Calculated properties

W diffusion along the Σ17 (530)[001] symmetric tilt grain boundary in bcc Mo by r²SCAN (remark: this method missed its lab check) → E(substitutional W) − E(most stable W state there) 0.00 eV, relative energy of the substitutional W–vacancy pair on Mo sites, referenced to the most stable W state there 1.37 eV, energy of the W interstitial/interstitialcy relative to the lowest-energy W configuration there 1.53 eV
Al(CH3)3* → Al(CH3)2* + CH3* on Cp-precovered (3.7 nm⁻²) Al/Ni-terminated NiAl(110), 1.64 nm² surface supercell by optB88-vdW//rev-vdW-DF2 (remark: this method puts whole depositions too far uphill; it may split as it lands; an adsorbed state may be short-lived) → reaction energy with each species adsorbed separately 0.32 eV
Sn at the coincidence-site interface joining W(001) to TiN(001), one solute atom per 0.80 nm², with TiN strained -0.2% and -0.2% to fit a 8:9 surface-cell match at 45° rotation by GGA-PBEsol (remark: the same calculation in r2SCAN missed its lab check; an idealized interface, with no sites tried inside the TiN) → Rice-Wang change in work of separation per solute atom, solute on the W fracture surface (negative if embrittling) -2.37 eV
amorphous In-Ga oxide (In:Ga = 1:2), O atom (bonded to 3 Ga at 1.84 to 1.89 Å), defect-free, quenched sample 3 by r²SCAN (remark: such values missed their lab check; a learned potential made the glass) → electric quadrupole coupling constant C_Q of the O-17 nucleus 6.45 MHz, asymmetry parameter of the nuclear quadrupole interaction 0.25
CH3CHI adsorbed on Ru(0001) precovered with hexafluoroacetylacetonate at 1.3 per nm², 1.59 nm² cell, hfac: hexafluoroacetylacetonate by r²SCAN+rVV10//rev-vdW-DF2 (remark: the same calculation in rev-vdW-DF2 missed its lab check on clean surfaces) → formation energy referenced to gas-phase CH4, HI and H2 -0.14 eV
4H-silicon carbide in P6_3mc, arsenic–magnesium complex (AsSi–MgSi), 4H polytype, charge +1, spin 1, on the hexagonal site of Si and the quasi-cubic site of Si, about Cs symmetry, nucleus: C with 3 Si at 1.84 to 1.85 Å and 1 Mg at 2.11 Å, 3.49 Å from the atom with the most spin, mean of 2 alike by r²SCAN on HSE06 geometries (remark: in a test radical the isotropic part was over 25% off the all-electron value) → carbon-13 contact hyperfine coupling 24.5 MHz, ¹³C anisotropic hyperfine parameter b (A∥ = a + 2b) 16.2 MHz
pristine gold (111) substrate, surface Au atom (bonded to 9 Au, and to Mo of the adsorbate; level with the adsorbate-free surface's top heavy atom; Au-Au 2.82 to 2.97 Å, Au-adsorbate Mo 3.12 Å) beside the adsorbed product of the step MoCl5 → MoCl4* + Cl*, areal coverage of 0.86 per square nanometer by PBEsol ΔSCF on r²SCAN+rVV10 geometries (remark: its lab check passed, but had no case like this; the real surface's full reconstruction is left out; the product may have lower forms) → Au 4f7/2 binding energy (referenced to the Fermi level, calibrated to one measured line) 83.72 eV, gold 4f7/2 core-electron binding energy shift (ΔCEBE) from the same level in the substrate -0.22 eV
the reaction CH3C(O)CHC(CH2)O* → CH2C(O)CHC(CH2)O* + H* on Al/Ru-terminated RuAl(110) by r²SCAN+rVV10//rev-vdW-DF2 (remark: not checked against measurements; the slab's lower magnetic state isn't used) → reaction energy with each species adsorbed separately -0.25 eV
Ag-doped polar orthorhombic Hf0.5Zr0.5O2 (Pca2₁) with Ag on 6.25% of cation sites and charge-compensating vacancies on 4.69% of O sites, stress-free, single Hf15Zr15Ag2O61 special quasirandom structure, collective polarization reversal through the Pbcm intermediate with oxygen crossing the cation planes by r²SCAN (remark: not checked against measurements) → energy barrier for polarization reversal 178.1 meV per formula unit, energy offset of the reversed-polarization state from the starting state, without dopant migration 21.4 meV per formula unit, c-axis spontaneous polarization, half the polarization change on switching 66.4 μC/cm²
bare β-Si3N4 (0001) surface, N atom (bonded to 2 C and Ti) of intact adsorbed Ti(NMe2)4, areal coverage of 0.67 per square nanometer by PBEsol ΔSCF on r²SCAN+rVV10 geometries (remark: its lab check passed, but had no case like this; the surface is metastable, as it has a lower form; at best metastable, as a reacted form is lower; less sure, as electrons probably drifted into a level that the hole pulls down) → N 1s core-level binding energy (CLBE, from the surface's pre-adsorption vacuum level, aligned to one measured peak) 405.03 eV, nitrogen 1s core-electron binding energy shift (ΔCEBE) from the same level in the substrate 2.22 eV
wurtzite GaN with Zn on 25% of the cation sites and Sn on 25% of the cation sites, stress-free, one quasi-random Ga24Zn12Sn12N48 cell, lowest unconstrained path found for polarization reversal in 48 formula units by HSE06 on r²SCAN+rVV10 geometries (remark: not checked against measurements) → energy barrier for polarization reversal 94.7 meV per formula unit
the aqueous cleavage of the Si-Si bond of Si(SiH3)(SnH3)(OH)-SiH3 (a cluster model of SiGeSn) by HF2⁻, 3 further explicit waters, etchant at 1 mol/L, associative path by ωB97M-V/SMD//B3LYP-D4 (remark: this method missed its lab check) → gas-phase electronic component of the free-energy barrier at 25 °C -58.7 kJ/mol, implicit-solvent correction to the activation free energy at 25 °C 71.2 kJ/mol, contribution of the zero-point energy change to the free energy of activation at 25 °C -1.0 kJ/mol, thermal enthalpy correction to ΔG‡ (excluding ZPE) at 25 °C -2.8 kJ/mol, ΔG‡ − ΔH‡ at 25 °C (entropic term, −TΔS‡) 61.4 kJ/mol
hafnon (hafnium silicate), silicon-on-hafnium antisite (SiHf), total magnetic moment 1 μB for q = +1 and 0 μB for q = 0 by r²SCAN (remark: the same atoms are lower as another defect; from an extrapolated curve; such barriers missed their lab check, and real ones can be far lower) → classical barrier for hole capture at charge state 0 (configuration-coordinate diagram) 0.11 eV, Marcus activation energy for hole capture by the defect in charge state 0 0.12 eV
α-cristobalite SiO2(101) surface with 4.9 single silanol groups per nm², band of the O-H stretch of weakly hydrogen-bonded OH bonded to Si (the lower in wavenumber of 2 such; one mode per cell) at the reacting site before the step O-H* + HfCp(NMe2)3 → O-Hf(NMe2)3* + CpH, 1.6 nm² supercell by r²SCAN+rVV10 → average bond length for the stretching mode 0.968 Å, axial component of the bond's Cartesian interatomic force constant 47.1 eV/Å², H···O hydrogen-bond length 2.30 Å
Pd adatom defect on a suspended 1T-ZrS2 monolayer by HSE (remark: such values missed their lab check) → trap level E_t − E_v (+/0) 0.26 eV, trap depth E_c − E_t (+/0) 1.79 eV, (+1/0) charge transition level relative to the vacuum level -6.85 eV
titanium dioxide in I4_1/amd, (001) cleavage, anatase, split between layers spaced 1.58 Å apart, with O as the outermost layer on each side by r²SCAN (remark: on a k-mesh that may miss the band edges) → calculated band gap at large rigid separation 1.88 eV